Simulation summary

Within r²SCAN, tetragonal Sc<sub>2</sub>Mg<sub>2</sub>IrIn<sub>6</sub> (space group P4/mmm) is found to have an energy of formation of -0.41 eV per atom.
LaMgNi2Zn2 (space group P-3m1) was studied in r²SCAN, where its energy of formation equals -0.28 eV per atom.
Within r2SCAN+U+rVV10, Tl2PbMnBr6 (space group R-3) is found to have an energy of formation of -1.04 eV per atom.
monoclinic Ni<sub>6</sub>RhGe (space group C2/m) was studied in r²SCAN, where its energy of formation equals -0.08 eV per atom.